{"formula": "Mg3AgAu5", "sg": "P6_3/mcm, #193", "xc": "r2SCAN meta-GGA", "mean interband ε2 from 800 to 2500 nm": 47}
{"formula": "TbMgSn", "sg": "I4/mmm, #139", "xc": "r2SCAN meta-GGA", "mean interband ε2 from 800 to 2500 nm": 23}